reaction Ni(iPr-dad)2* → Ni(CH3CH(CH3)NCHCHNC(CH3)CH3)(iPr-dad)* + H* on Ni/Si-terminated NiSi(111) precovered with 3.9 Cl per nm², 1.54 nm² cell, iPr-dad: 1,4-diisopropyl-1,4-diazabutadiene
functional: optB88-vdW//rev-vdW-DF2
remark: the same calculation in rev-vdW-DF2 missed its lab check on clean surfaces' barriers; includes a transfer of charge that depends on the cell, and is probably overstated; the layer rearranges into a higher form than its reference, and a lower one may exist; the search may have missed a lower arrangement of the layer
barrier height from the adsorbed reactant to the transition state: 0.63 eV

CH$_{3}$CH$_{2}$OH* → CH$_{3}$CHOH* + H* on Ir(111) already carrying 7.8 × 10¹⁴ CO/cm², 1.03 nm² cell
functional: RPBE//rev-vdW-DF2
remark: the layer rearranges into a higher form than its reference, and a lower one may exist; the reactant is unbound in this method, so this means little
barrier height from the adsorbed reactant to the transition state: 1.45 eV

reaction Ru(C2H5)Cp(CO)2* → Ru(C2H5)(CO)2* + (Cp)* on Ru(10-15) precovered with 1.8 (Cp) per nm², 1.69 nm² cell
functional: r2SCAN+rVV10//rev-vdW-DF2
remark: the same calculation in rev-vdW-DF2 missed its lab check on clean surfaces' barriers; the barrier may be far too high, as the path may not begin at the reactant's lowest pose; DFT didn't follow the whole path
barrier height from the adsorbed reactant to the transition state: 1.16 eV
E$_{TS}$ − E(gas-phase reactant): -2.39 eV

Zr(CH$_{3}$C(CH$_{2}$)CH$_{3}$)Br$_{3}$(ads) → ZrBr$_{3}$(ads) + CH$_{3}$C(CH$_{2}$)CH$_{3}$(ads) on D0₂₃ ZrAl$_{3}$(110) (Al-terminated)
functional: rev-vdW-DF2
remark: this method missed its lab check; close to its periodic image, so may depend on the cell's size
barrier height from the adsorbed reactant to the transition state: 1.12 eV